PBEsol gives monoclinic Li2BaSiSTe3 in Cm, No. 8 an average nearest-neighbor distance for tellurium atoms of 2.515 angstrom. r2SCAN predicts that Ag4TeSe3S2 in Cm has an average nearest-neighbor distance for tellurium atoms of 2.589 angstrom and an average nearest-neighbor distance for selenium atoms of 2.337 angstrom.